Simulation summary

r2SCAN+rVV10 run on Cd3TeSe2 (Fdd2) finished: mean Bader charge (Cd) = 0.74 e, mean Bader charge (Te) = -0.61 e, mean Bader charge (Se) = -0.81 e
r2SCAN run on Sc3Pd5In (P6_3/mcm, No. 193) finished: nearest neighbours (Sc–Pd) = 2.59 Å, nearest neighbours (In–In) = 2.82 Å, nearest neighbours (Pd–Pd) = 2.82 Å
r2SCAN run on AuIr(SO4)2 (C2/m, No. 12) finished: nearest neighbours (S–O) = 1.46 Å, nearest neighbours (Ir–O) = 2.04 Å, nearest neighbours (Au–O) = 2.05 Å
r2SCAN run on CaFe3Si2 (P6_3/mmc, No. 194) finished: net moment = 0.99 μB/atom